Computed values

[r2SCAN] Ta4NbV2 (P21/m, no. 11) (remark: doubtful: it includes the strain energy of another functional's geometry): energy of mixing from Ta4Nb3 and Ta4V3 in the R-3m structure = 10.10 meV/atom
[HSE06] Ag3AsS4(100) slab (Pmn21, no. 31), d_slab = 3.9 Å: theoretical band gap = 2.7 eV
[HSE06+D3(BJ)] BiTeSe4 (P2/m) (remark: doubtful: it includes the strain energy of another functional's geometry): formation energy = 0.0 eV/atom
[r2SCAN] scheelite-type SrCrO4(001) slab, d_slab = 12.3 Å: theoretical smallest direct gap = 2.698 eV
[HSE06] Pb3Se2S (Cmcm) (remark: doubtful: the gap is so narrow that the bands may be inverted): hole mass (harmonic mean over directions) = 0.071 m_e
[HSE06] antifluorite Mg2C(110) slab, d_slab = 11.5 Å: ionization energy = 4.3 eV
[HSE06] YAuCuSi2 (I-4m2): theoretical band gap = 0.0 eV
[HSE06] YSeS (P1): density = 4.489 g/cm³, mean distance to the nearest neighbour = 2.593 Å, mean distance from S to its nearest neighbour = 2.485 Å, mean distance from Se to its nearest neighbour = 2.507 Å